tetragonal Ba4Nb3O10 (I4/mmm) was studied in r2SCAN, where its calculated bandgap equals 0.00 eV.
trigonal KAu3SnSi2Te6 (P312) was studied in r²SCAN+rVV10, where its calculated bandgap equals 0.92 eV.
Within G0W0 with spin-orbit coupling, Ag2Hg5GeS8 (I-4m2) is found to have a calculated bandgap of 0.53 eV.
monoclinic LiErMgWN4 (Pc) was studied in HSE06 (remark: 4f levels left out), where its calculated bandgap equals 3.74 eV.
Within HSE06, trigonal AgPa3N4S2 (P-3m1) is found to have a calculated bandgap of 2.49 eV.
monoclinic Ag2ZnO2 (C2/c) was studied in HSE06, where its calculated bandgap equals 1.38 eV.
ScSi3C3 (C2/m) was studied in HSE06, where its calculated bandgap equals 0.00 eV.
orthorhombic YSbS3 (Pnma) was studied in HSE06+D3, where its calculated bandgap equals 1.73 eV.
triclinic nitrosyl hexafluorophosphate (P1) was studied in DD-r²SCANH, where its calculated bandgap equals 8.66 eV.
Within r2SCAN, monoclinic MgTi(PO4)2 (C2/m) is found to have a calculated bandgap of 2.38 eV.
hexagonal LiTiPtGa (P6_3mc) was studied in HSE06, where its calculated bandgap equals 0.00 eV.
Within r²SCAN+U, monoclinic CuMg5O6 (C2) is found to have a calculated bandgap of 1.66 eV.
Within HSE06, orthorhombic IrPTe (Pbca) is found to have a calculated bandgap of 1.62 eV.
Within HSE06, triclinic Mg2AsI6F (P-1) is found to have a calculated bandgap of 3.21 eV.
Within HSE06, tetragonal CsCdP (I4_1/acd) is found to have a calculated bandgap of 1.36 eV.
Ac2BiO2 (Cmce) was studied in r2SCAN, where its calculated bandgap equals 0.30 eV.